Computed values

B diffusion along the Σ17 (530)[001] symmetric tilt grain boundary in bcc Mo by DFT (r2SCAN) (remark: this method missed its lab check) -> ΔE for moving the solute from its most stable bulk Mo site to the segregation site (negative = downhill) -3.23 eV